First-principles data

* BaPb2O3 (space group C2/c): BEEF-vdW calculated VBM–CBM gap 1.97 eV
* Pd7Sn (space group Fm-3m): HSEsol (remark: without LO-TO splitting) highest-frequency Γ mode without LO–TO splitting 233 1/cm
* CsGaBr3 (space group C2/m): GGA-PBEsol directionally averaged hole effective mass (harmonic mean) 2.223 m_0, Hill shear modulus 2.90 GPa, Young's modulus (Voigt–Reuss–Hill average) 7.67 GPa, polycrystalline Poisson's ratio ν (Hill average) 0.320, longitudinal wave velocity of the polycrystalline aggregate 1.692 km/s
* Fr2AgGaF6 (space group Fm-3m): r²SCAN+D3(BJ)-ATM volume per atom 17.4 A^3/atom
* Ba4SiGe3O12 (space group P1): GGA-PBEsol ρ_calc 4.967 g/cm³, mean nearest-neighbour (NN) spacing 1.892 angstrom, unit cell dimension a 4.569 angstrom, cell length b 5.666 angstrom, unit-cell parameter c 12.75 angstrom, average distance between Si and its 4 nearest neighbours 1.649 angstrom
* Ti2Ru3Bi2 (space group R3m): r²SCAN (remark: without LO-TO splitting) highest-frequency Γ mode without LO–TO splitting 251 1/cm
* Ba2MgCu (space group R3m): GGA-PBEsol volume per atom 39.1 A^3/atom
* BeZn2CdS4 (space group P-42m): r²SCAN (remark: without LO-TO splitting) highest-frequency Γ mode without LO–TO splitting 471 1/cm